Calculated properties

## LaYO2(O2) (space group Cm)
r²SCAN results
m*_h,b: 1.4 m_0
hole effective mass at 13° from the a* axis: 3.0 m_0
hole band mass in a direction inclined at 13° to [001]: 6.4 m_0

## Na2CaNpSe4 (space group P2/m)
r2SCAN+rVV10 results
m*_h,b: 0.57 m_0
hole effective mass along the a axis: 3.7 m_0

## Cs2Rb2PuO6 (space group C2/m)
r²SCAN results
hole effective mass m_h* at 12° from the (001) normal: 2.9 m_0
m*_h,b: 3.9 m_0
effective hole mass along a direction 12° from the a axis: 7.2 m_0

## CsRbAl2As2O7 (space group Imm2)
r²SCAN results
m*_h,b: 1.4 m_0
hole effective mass along the a axis: 5.0 m_0

## CuAu-type In0.5Ga0.5As
r2SCAN+rVV10 results
m_h* (ab plane): 0.30 m_0
effective hole mass along the crystallographic c axis: 0.40 m_0

## AcPuZrO6 (space group P-31c)
r²SCAN results
m_h* (ab plane): 17 m_0
effective hole mass along the crystallographic c axis: 38 m_0

## SrUCl6 (space group R-3)
r2SCAN+U results
m_h* (ab plane): 19 m_0
effective hole mass along the crystallographic c axis: 46 m_0

## Na2GeOS2 (space group Cmc21)
r²SCAN results
hole effective mass along the a axis: 1.3 m_0
effective hole mass along the crystallographic c axis: 2.4 m_0
m*_h,b: 2.8 m_0

## RbGdBeS3 (space group Cmcm)
r2SCAN+rVV10 results
hole effective mass along the a axis: 0.40 m_0
m*_h,b: 6.1 m_0
effective hole mass along the crystallographic c axis: 13 m_0

## NaRuO(AsO4) (space group C2/c)
r²SCAN results
m_h* (⊥ bc plane): 4.3 m_0
m*_h,b: 8.6 m_0
effective hole mass along the crystallographic c axis: 13 m_0

## Ru2O3F3 (space group R-3)
r²SCAN results
m_h* (ab plane): 3.6 m_0
effective hole mass along the crystallographic c axis: 3.8 m_0

## SmTmS3 (space group Pnma)
r²SCAN results
hole effective mass along the a axis: 0.73 m_0
m*_h,b: 0.99 m_0
effective hole mass along the crystallographic c axis: 1.2 m_0

## Rb2PbGeO4 (space group Pmmn)
r²SCAN results
m*_h,b: 0.39 m_0
hole effective mass along the a axis: 9.9 m_0
effective hole mass along the crystallographic c axis: 10 m_0

## copper ultraphosphate (CuP4O11) (space group P-1)
r²SCAN results
hole effective mass at 3° from the b axis: 21 m_0

## strontium hexafluorophosphate (Sr(PF6)2) (space group P-4m2)
r2SCAN+rVV10 results
m_h* (ab plane): 9.7 m_0
effective hole mass along the crystallographic c axis: 4.2 m_0

## HgBeS2 (space group Pmn21)
r²SCAN results
hole effective mass along the a axis: 0.37 m_0
effective hole mass along the crystallographic c axis: 2.3 m_0
m*_h,b: 5.9 m_0

## Na2SiP2 (space group Ibam)
r²SCAN results
effective hole mass along the crystallographic c axis: 0.68 m_0
hole effective mass along the a axis: 1.6 m_0
m*_h,b: 13 m_0

## CsSr2PaS5 (space group Immm)
r2SCAN+rVV10 results
m*_h,b: 0.55 m_0
effective hole mass along the crystallographic c axis: 4.1 m_0
hole effective mass along the a axis: 14 m_0

## PbCu3TeO7 (space group Pnma)
r²SCAN results
m*_h,b: 2.4 m_0
hole effective mass along the a axis: 23 m_0
effective hole mass along the crystallographic c axis: 28 m_0

## NaLuS2 (space group R-3m)
r²SCAN results
m_h* (ab plane): 0.60 m_0
effective hole mass along the crystallographic c axis: 4.5 m_0

## C13H12AgN3S2 (space group P-1)
r2SCAN+rVV10 results
hole effective mass at 4° from the b axis: 2.4 m_0
hole effective mass at 12° from the a* axis: 20 m_0

## sodium bismuth fluoride (NaBiF4) (space group P4/mmm)
r²SCAN results
m_h* (ab plane): 4.0 m_0
effective hole mass along the crystallographic c axis: 3.1 m_0

## Rb2ScIO6 (space group R-3m)
r²SCAN results
m_h* (ab plane): 3.9 m_0
effective hole mass along the crystallographic c axis: 47 m_0

## AgZnGaF6 (space group P-31c)
r²SCAN results
m_h* (ab plane): 6.5 m_0
effective hole mass along the crystallographic c axis: 4.2 m_0